First-principles data

Crystal & Space group & Case & Method & Result \\
\hline
Heusler Ru2TiSn & Fm-3m & (100) surface & r2SCAN+rVV10 & work function 3.57 eV \\
rhombohedral Cs1 Lu1 S2 & R$\bar{3}$m, No. 166 & - & DFT-HSE06 & calculated direct band gap 3.76 eV \\
AgGaSnS4 & I-4 & - & DD-RSH-CAM with spin-orbit coupling & calculated smallest vertical gap relative to the band gap E$_{g}$, both from DD-RSH-CAM 0.00 eV \\
tetragonal I1 O4 Tl1 & I4$_{1}$/a, No. 88 & - & r2SCAN+rVV10 & calculated band gap E$_{g}$ 2.08 eV \\
monoclinic Cl2 In1 O2 Tl1 & P2/c, No. 13 & - & r2SCAN+rVV10 & crystal density 5.82 g/cm³; ΔE vs. competing phases 31 meV/atom; E$_{coh}$ 3.52 eV atom⁻¹ \\
orthorhombic Br1 Ga1 O1 & Pmmn, No. 59 & - & r2SCAN+rVV10 & calculated band gap E$_{g}$ 3.11 eV \\
orthorhombic Bi2 Cu1 K1 S4 & Cmc2$_{1}$, No. 36 & - & DFT-PBEsol & magnetization M 0.00 Bohr magnetons per atom \\
TlBiO2(NO3)2 & Pba2 & - & DFT-HSE06 & calculated direct band gap 2.45 eV \\
tetragonal Cu1 Ga3 La1 & I4mm, No. 107 & - & DFT-r2SCAN & crystal density 7.18 g/cm³; ΔE vs. competing phases -31 meV/atom; E$_{coh}$ 3.88 eV atom⁻¹; density of states at the Fermi level 0.33 per eV per atom \\
cubic B1 Sn1 Th3 (1 1 0) & Pm$\bar{3}$m, No. 221 & - & r2SCAN+rVV10 & work function 2.62 eV \\
rhombohedral Ca1 S3 Sn1 & R$\bar{3}$, No. 148 & - & DFT-PBEsol & magnetization M 0.00 Bohr magnetons per atom \\
YAl & Pm-3m & (211) surface & r2SCAN+rVV10 & work function 3.19 eV \\